Task: estimate the MACE-MPA-0 (machine-learned potential) result for TlBiOSe (C2/m, monoclinic).
Answer: lowest optical phonon at the zone centre (negative if imaginary) -153.3 cm⁻¹

Task: estimate the rSCAN result for ordered Si0.5Sn0.5 (Fmmm, orthorhombic) (-2.4% (010) biaxial strain).
Answer: lowest optical phonon at the zone centre (negative if imaginary) 76.67 cm⁻¹

Q: What does GGA-PBEsol give for ScCu2InO4 (scandium copper indium oxide) (P2/m, monoclinic)?
A: The lowest optical phonon at the zone centre (negative if imaginary) is 39.58 cm⁻¹.

Task: estimate the SevenNet-0 (machine-learned potential) result for ordered Sn0.125Ge0.125Si0.75 (R3m, rhombohedral) (+1.2% (0001) biaxial strain).
Answer: lowest optical phonon at the zone centre (negative if imaginary) 106.4 cm⁻¹

Q: What does PBE+D3(BJ) give for Ba3Si (barium silicide) (P63/mcm, hexagonal)?
A: The lowest optical phonon at the zone centre (negative if imaginary) is 25.71 cm⁻¹.

Q: What does MACE-MPA-0 (machine-learned potential) give for V2WMo2C5 (vanadium tungsten molybdenum carbide) (R-3m, rhombohedral)?
A: The lowest optical phonon at the zone centre (negative if imaginary) is -95.24 cm⁻¹.

Q: What does r2SCAN meta-GGA give for L10 NiFe (P4/mmm)?
A: The lowest optical phonon at the zone centre (negative if imaginary) is 209.7 cm⁻¹.

Q: What does PBE+D3(BJ) give for Sb2SSeTe (R3m, rhombohedral)?
A: The lowest optical phonon at the zone centre (negative if imaginary) is 48.70 cm⁻¹.